First-principles data

orthorhombic TiV$_{2}$B$_{4}$ (#71)
functional: r²SCAN
net spin moment: 0.0 μB/atom

monoclinic Ag$_{3}$As$_{11}$ (#8)
functional: r²SCAN
ΔH$_{f}$: 0.2 eV/atom

orthorhombic BeSiP$_{2}$ (#29)
functional: HSE06
theoretical E$_{gap}$: 2.0 eV

B4 MgO
functional: r²SCAN
ΔH$_{f}$: -2.9 eV/atom
expt.: MgO (periclase, Fm-3m): formation enthalpy = -601.7 kJ/mol (298 K, coarse crystals)

tetragonal LiCu$_{5}$Ta$_{2}$Se$_{8}$ (#111), temperature: 300
functional: Boltzmann equation in PET-MAD, on a structure that the potential relaxed and DFT didn't
MLIP-BTE ⟨κ$_{lat}$⟩ at 300 K: 3.78 W/(m·K)
largest principal value of the lattice thermal conductivity tensor at 300 K (machine learning interatomic potential, phonon BTE): 4.90 W/(m·K)
lowest directional lattice thermal conductivity at 300 K from the Boltzmann transport equation with a machine-learning interatomic potential: 1.52 W/(m·K)
ratio of κ$_{L}$ along the most conductive direction to that along the least conductive at 300 K (Boltzmann transport, ML interatomic potential): 3.22
directionally averaged lattice thermal conductivity κ$_{L}$ of the isotopically pure crystal at 300 K from the phonon BTE with an ML potential: 3.81 W/(m·K)
mean relative phonon linewidth at 300 K (BTE, machine-learning potential): 2.37 %

orthorhombic Be$_{6}$B$_{2}$S (#71), temperature: 300, grain: 20
functional: Boltzmann equation in PET-MAD, on a structure that the potential relaxed and DFT didn't
remark: without scattering by electrons; metallic, and in good metals electrons carry most of the heat; the lattice part leaves out scattering by electrons, so may be too high
b-axis lattice thermal conductivity at 300 K (machine-learned interatomic potential, phonon BTE): 8.02 W/(m·K)
lattice thermal conductivity κ$_{L}$ in the c direction at 300 K from the phonon BTE with a machine learning interatomic potential: 9.55 W/(m·K)
orientationally averaged lattice thermal conductivity κ$_{lat}$ with grain-boundary scattering (d = 20 nm, T = 300 K, ML potential, BTE): 4.98 W/(m·K)

tetragonal CaRe$_{4}$B$_{4}$ (#86)
functional: PBEsol
ΔH$_{f}$: -0.3 eV/atom

trigonal Sr$_{6}$Ca$_{2}$YO$_{9}$ (#164)
functional: r²SCAN+rVV10
net spin moment: 0.0 μB/atom

trigonal GaGe$_{2}$AsH$_{2}$Cl$_{2}$ (#156)
functional: r²SCAN
ion-clamped dielectric constant (r²SCAN): 6.28

hexagonal TbZnSn (#194)
functional: r²SCAN
bulk modulus B: 71 GPa

SnTe3 (P4/mmm), (001) surface
functional: r²SCAN+rVV10
electron work function: 4.8 eV

cubic ScAuSi (#216)
functional: r²SCAN
ΔH$_{f}$: -0.6 eV/atom

Li3GeAs3Te7 (R3)
functional: HSE06
theoretical smallest direct gap: 1.51 eV

tetragonal Ta$_{5}$NbRe$_{4}$ (#123)
functional: r²SCAN
net spin moment: 0.0 μB/atom

ilmenite-type MgSnO$_{3}$
functional: r²SCAN
mass density: 5.62 g/cm3
formation energy with respect to competing phases: 9 meV/atom
cohesion energy: 5.01 eV/atom

cubic Mg$_{2}$GeO$_{4}$ (#227), temperature: 300
functional: Boltzmann equation in r²SCAN
average lattice thermal conductivity at 300 K (r2SCAN): 34.2 W/(m·K)
minimum principal component of κ$_{ph}$(300 K) from the BTE at the r²SCAN level: 34.17 W/(m·K)
highest-to-lowest directional ratio of lattice thermal conductivity κ$_{l}$ at 300 K obtained by solving the BTE with r2SCAN force constants: 1.00
mean relative phonon linewidth at 300 K (BTE, r2SCAN): 0.80 %
relative coherence contribution to the lattice thermal conductivity at 300 K (BTE, r2SCAN): 2.00 %